Computed values

Formula  Case  Method  Mean distance from Mg to 4 C neighbours (for the defect's Mg, 96-site cell, one k-point) [Å]  Net spin moment [μB]
4H-SiC  complex of a magnesium dopant on a silicon site and a vanadium dopant on a silicon site, polytype 4H, total charge Q = 0, local symmetry Cs  r²SCAN  2.099  1